First-principles data

formula & case & theory & remark & result \\
\hline
SiH$_{4}$ on β-Si$_{3}$N$_{4}$(0001) with surface coverages of 6.0 NH$_{2}$/nm² and 6.0 NH/nm² & coverage 0.67 per nm², intact & r2SCAN+rVV10 & - & Bader charge on the adsorbate (net, positive for electron loss) -0.02 e; adsorption-induced change in vacuum level, ΔE$_{vac}$ 0.20 eV \\
AlH(N(CH$_{3}$)$_{3}$) on IrAl(110) terminated by both Al and Ir & - & optB88-vdW//rev-vdW-DF2 & the same calculation in rev-vdW-DF2 missed its lab check; a bond is so stretched that an adsorbate may be little more than its pieces & formation energy taking Al(s), CH$_{4}$(g), NH$_{3}$(g) and H$_{2}$(g) as the reference states -0.16 eV \\
RuCp2 adsorbed on α-cristobalite SiO2(101) with 4.9 Si-CH3 per nm² & coverage 0.61 per nm², intact & RPA+rSE@PBEsol//r2SCAN+rVV10 & not checked against measurements & adsorption energy E$_{ads}$ (negative = exothermic) -0.52 eV \\
gas-phase insertion reaction of SiH$_{2}$ with MoOCl$_{4}$ giving MoO(SiH$_{2}$Cl)Cl$_{3}$ & - & CCSD(T)//ωB97X-D3(BJ) & the same calculation in ωB97M-V missed its lab check on transition metals' reaction enthalpies; a species has a lower, rearranged form & ΔH$_{r}$(T = 298 K) -289.6 kJ mol⁻¹ \\